Formula & System & Theory & Remark & Result \\
\hline
amorphous In-Zn mixed oxide with a molar In-to-Zn ratio of 1:3 & O atom (neighbours Zn at 1.89 Å (which has 4 O), Zn at 1.93 Å (4 O), Zn at 2.09 Å (4 O), In at 2.11 Å (5 O)), pristine, quenched model 6, 1 eV broadening, energies calibrated against the measured ZnO peak & LAK with a full core hole on r2SCAN geometries & such values missed their lab check; a learned potential made the glass & oxygen K-edge XAS onset (0.25 Mb cross-section threshold) 531.85 eV; center of gravity of the O K-edge absorption from 528 to 548 eV 538.91 eV; O K-edge XAS peak position (1st of 4 peaks) 533.9 eV; O K-edge absorption peak energy (2nd of 4 peaks) 537.3 eV; O K-edge XANES peak position (peak 3 of 4) 539.0 eV; X-ray absorption peak energy E$_{p}$ (O K edge, 4th of 4 peaks) 543.2 eV \\
non-crystalline In–Ga–Zn oxide with [In]:[Ga]:[Zn] = 5:1:6 & O atom (neighbours Zn at 1.90 Å (which has 4 O), In at 2.13 Å (6 O), In at 2.17 Å (6 O), In at 2.40 Å (6 O)), pristine, quenched model 7, 1 eV broadening, energies calibrated against the measured ZnO peak & LAK with a full core hole on r2SCAN geometries & such values missed their lab check; a learned potential made the glass & oxygen K-edge XAS onset (0.25 Mb cross-section threshold) 531.85 eV; center of gravity of the O K-edge absorption from 528 to 548 eV 538.25 eV; O K-edge XAS peak position (1st of 3 peaks) 534.1 eV; O K-edge absorption peak energy (2nd of 3 peaks) 538.6 eV; O K-edge XANES peak position (peak 3 of 3) 545.3 eV \\